{"formula": "Ba2ZrTiO6", "sg": "Fm-3m", "xc": "MACE-MPA-0 (machine-learned potential)", "volume [Å³ per atom]": 14.2}
{"formula": "HfO2 (hafnium oxide)", "sg": "P4_2/nmc", "measured": "HfO2 (PbCl2 type, Pnma): bulk modulus 340 GPa", "xc": "SevenNet-l3i5 (machine-learned potential)", "bulk modulus [GPa]": 174}
{"formula": "α-boron", "sg": "R-3m", "case": "uniaxial strain ε = +1.5% along [1-100]", "measured": "unstrained B (beta-rhombohedral, R-3m): electronic permittivity 8.4 (polycrystal, short-wavelength side of the 21 um absorption band); unstrained B (β-rhombohedral, R-3m): refractive index 3.3 (at 500 nm)", "xc": "PBEsol", "lowest optical phonon at the zone centre (negative if imaginary) [cm⁻¹]": 487.8, "mean electronic relative permittivity": 9.520, "long-wavelength refractive index (mean over directions)": 3.085}
{"formula": "Zr4V4W3Re", "sg": "C2/m", "case": "-1% uniaxial strain along [100]", "xc": "PBE", "density of states within about 0.4 eV of the Fermi level [states/eV per atom]": 0.960, "energy relative to the unstrained cell [meV/atom]": 0.770, "uniaxial stress, positive in tension [GPa]": -1.431}
{"formula": "InS", "sg": "C2/m", "case": "+3% biaxial strain in the (010) plane", "xc": "CHGNet 0.3.0+D3(BJ) (machine-learned potential)", "remark": "doubtful: it relaxed to a cell whose proportions differ from the given one's by over 8%", "energy relative to the unstrained cell [meV/atom]": 1.037, "mean in-plane stress, positive in tension [GPa]": 0.185}
{"formula": "stannite Cu2HgSiTe4", "sg": "I-42m", "xc": "LDA", "remark": "doubtful: the gap is so narrow that the bands may be crossed or inverted", "computed smallest direct gap [eV]": 0.134}
{"formula": "K2OsH5Br", "sg": "I4mm", "xc": "PBE", "remark": "not the ground state", "volume [Å³ per atom]": 18.3}
{"formula": "Sb2Ge2S5", "case": "2D form", "xc": "PBE", "electron affinity [eV]": 4.92}